Within PBEsol ΔSCF on r²SCAN+rVV10 geometries, a C atom (in C5HF6O2, which has no bond to the surface; bonded to O and 2 C; one of 2 alike) of reacted hexafluoroacetylacetone (enol) (split into C5HF6O2 (with no bond to the surface) and H (on O)) on GaN(0001), with OH on three in four of the top Ga atoms and H2O on the rest (coverage 0.95 per nm²) (remark: not checked against measurements; the slab has an unscreened polarization field; the surface is metastable, as it has a lower form; other products may be lower; less sure, as electrons probably drifted into a level that the hole pulls down) is found to have a core-level C 1s binding-energy shift (relative to C bonded to O and 2 C in gaseous Hhfac, a mean over 2 such atoms) of -2.24 eV.
Within r²SCAN+rVV10, the reaction Mg-O + NH3 → Mg-NH2 + H-O of one molecule with one Mg-O bond in amorphous-phase CaMgSi₂O₆ (one representative 1.96 Å Mg–O bond, attacked Mg bonded to 4 O, leaving O bonded to 1 Si, 1 Mg and 1 Ca at 104° and 127° to the bond) (remark: this method missed its lab check on reaction energies; a learned potential made the glass; other bonds change too; the search is unsure in glasses with a metal; the attacked bond doesn't fully break) is found to have a free energy of reaction (each gas at 1 bar, 25 °C) of 1.94 eV, a free energy of reaction (each gas at 1 bar, 400 °C) of 2.57 eV and a free energy of reaction (each gas at 1 bar, 900 °C) of 3.35 eV.